When Ca₃PbSnAs₂Se₂ (space group P3̄m1) is calculated with r2SCAN+rVV10, the density is 5.22 g/cm³, the energy above competing phases is 6 meV/atom and the cohesive energy is 4.14 eV/atom. When Rh3Pb3Bi4 (space group I4/mcm) is calculated with r2SCAN+rVV10, the density is 12.52 g/cm³, the energy above competing phases is 76 meV/atom, the cohesive energy is 3.80 eV/atom and the states at Fermi level is 0.48 per eV per atom. We ran r2SCAN+D4 on BN (space group P6₃mc) and found that its density is 3.52 g/cm³ and its energy above competing phases is 37 meV/atom. When BN (zincblende, F-43m) is measured, the density is 3.45 g/cm³ (298 K). When Ho2ScHfB8 (space group P6/mmm) is calculated with GGA-PBEsol, the density is 8.32 g/cm³, the energy above competing phases is 4 meV/atom and the states at Fermi level is 0.27 per eV per atom. When NaTi9Ta3C8O6 (space group P31m) is calculated with r²SCAN, the density is 6.14 g/cm³, the cohesive energy is 7.07 eV/atom and the states at Fermi level is 0.199 per eV per atom. When ordered Zr₁.₅Ti₃.₅Si₃ (space group P6̄2m) is calculated with r²SCAN, the density is 4.90 g/cm³, the energy above competing phases is 27 meV/atom, the cohesive energy is 5.70 eV/atom and the states at Fermi level is 0.43 per eV per atom. We ran r2SCAN+rVV10 on Li₃NbS₄ (space group I4₁/amd) and found that its density is 2.98 g/cm³, its energy above competing phases is -21 meV/atom and its cohesive energy is 4.35 eV/atom. As measured, Li3NbS4 (rock salt) has a density of 2.92 g/cm³ (powder, mechanochemically prepared, may contain amorphous phase, gas pycnometry). When Au2Ta4N3 (space group P63/mmc) is calculated with GGA-PBEsol, the density is 16.64 g/cm³, the energy above competing phases is 112 meV/atom and the states at Fermi level is 0.36 per eV per atom. When SrNdGaO₄ (space group Pnma) is calculated with r²SCAN, the density is 5.40 g/cm³ and the energy above competing phases is 12 meV/atom. When ordered Mg₀.₅Hg₀.₅O (space group R3̄m) is calculated with r2SCAN+rVV10, the density is 8.12 g/cm³, the energy above competing phases is 1 meV/atom and the cohesive energy is 3.80 eV/atom. When BiZn3O3F5 (space group P21/m) is calculated with r2SCAN+rVV10, the density is 6.35 g/cm³, the energy above competing phases is 76 meV/atom and the cohesive energy is 3.74 eV/atom. We ran r2SCAN+U on KCo2O4 (space group Pmmn) and found that its density is 4.27 g/cm³. When BaAuGe (space group P6₃/mmc) is calculated with r²SCAN, the density is 7.98 g/cm³, the energy above competing phases is 35 meV/atom, the cohesive energy is 3.84 eV/atom and the states at Fermi level is 0.77 per eV per atom. When NH₄AgAl₂(NH₃)F₈ (space group P1) is calculated with r²SCAN, the density is 3.00 g/cm³, the energy above competing phases is 65 meV/atom and the cohesive energy is 4.19 eV/atom. We ran r2SCAN+U on Nd₃Fe₅O₁₂ (space group Ia3̄d) and found that its density is 5.94 g/cm³ and its energy above competing phases is 3 meV/atom. We ran r²SCAN on LiBaP (space group P63/mmc) and found that its density is 3.77 g/cm³, its energy above competing phases is -39 meV/atom and its cohesive energy is 3.44 eV/atom. When Sr₃GeO₅ (space group P4/ncc) is calculated with r²SCAN, the density is 4.96 g/cm³, the energy above competing phases is 6 meV/atom and the cohesive energy is 5.40 eV/atom. When BaYPd₃ (space group Immm) is calculated with r²SCAN, the density is 7.51 g/cm³, the energy above competing phases is 65 meV/atom, the cohesive energy is 4.41 eV/atom and the states at Fermi level is 0.54 per eV per atom. When Sc(SH)S (space group P3m1) is calculated with r²SCAN, the density is 2.41 g/cm³, the energy above competing phases is 59 meV/atom and the cohesive energy is 4.43 eV/atom. When VMo₂CrAl₆Si₂ (space group P1) is calculated with r²SCAN, the density is 4.86 g/cm³, the energy above competing phases is 108 meV/atom, the cohesive energy is 4.46 eV/atom and the states at Fermi level is 0.31 per eV per atom. We ran r²SCAN on KMgP (space group P4/nmm) and found that its density is 2.10 g/cm³, its energy above competing phases is -167 meV/atom and its cohesive energy is 2.79 eV/atom. We ran r²SCAN on Cu₂₄Ge₇Te (space group Imm2) and found that its density is 8.82 g/cm³, its energy above competing phases is 56 meV/atom, its cohesive energy is 3.79 eV/atom and its states at Fermi level is 0.24 per eV per atom. We ran r2SCAN+rVV10 on Bi23MoAs8Se24 (space group Cm) and found that its density is 7.44 g/cm³, its energy above competing phases is 83 meV/atom and its cohesive energy is 3.01 eV/atom. When SrY₁₁Zn₂S₁₀ (space group C2/m) is calculated with r²SCAN, the density is 4.72 g/cm³, the energy above competing phases is 9 meV/atom, the cohesive energy is 5.29 eV/atom and the states at Fermi level is 0.30 per eV per atom. We ran r2SCAN+U on SrMnO4 (space group P21/c) and found that its density is 4.02 g/cm³ and its energy above competing phases is 110 meV/atom. When Na₂W₄O₁₃ (space group P1̄) is calculated with r²SCAN, the density is 6.27 g/cm³, the energy above competing phases is -6 meV/atom and the cohesive energy is 6.07 eV/atom. When BaSrZrTiN4 (space group P4mm) is calculated with r²SCAN, the density is 5.31 g/cm³, the energy above competing phases is 35 meV/atom and the cohesive energy is 5.71 eV/atom. When Al₂SnSi₂O₈ (space group P3̄) is calculated with r²SCAN, the density is 3.35 g/cm³, the energy above competing phases is 62 meV/atom and the cohesive energy is 6.09 eV/atom. When CuTe (space group R3m) (non-spin-polarized) is calculated with r²SCAN, the density is 6.55 g/cm³, the cohesive energy is 3.14 eV/atom and the states at Fermi level is 0.54 per eV per atom. When CuTe (Pmmn) is measured, the cohesive energy is 578 kJ/mol (heats of formation). When CuTe (vulcanite, Pmmn) is measured, the density is 7.1 g/cm³ (calculated from unit cell, X-ray). We ran r²SCAN on monoclinic InGaO₃ (space group C2/m) and found that its density is 6.26 g/cm³ and its cohesive energy is 4.72 eV/atom. We ran r²SCAN on Ba2OsO6 (space group C2/m) and found that its density is 6.63 g/cm³, its energy above competing phases is 41 meV/atom and its cohesive energy is 5.33 eV/atom. We ran optB86b-vdW on GeS (space group P63mc) and found that its density is 4.04 g/cm³ and its energy above competing phases is 31 meV/atom. Experimentally, GeS (amorphous) has a density of 3.31 g/cm³ (freshly precipitated powder).